DFT results

Crystal; Space group; Method; Result
tetragonal CaPtTe; I4_1md; SCAN+rVV10; calculated E_g 0.00 eV
cubic CrCu3Te4; P-43m; PBEsol; "electronic density of states near the Fermi level (within about 0.4 eV) 0.419 states/eV per atom; spin polarization ratio near the Fermi energy 76.25 %; isotropic shear modulus μ (Hill approximation) 15.72 GPa; E_VRH 40.07 GPa; single-crystal elastic constant C11 48.19 GPa; single-crystal elastic constant C12 20.30 GPa"
monoclinic Y2Ag2Se3S; Cm; mBEEF; mean atomic volume 26.0 A^3/atom
tetragonal PbMoSe4; I4_1/a; r2SCAN; E_form -0.35 eV/atom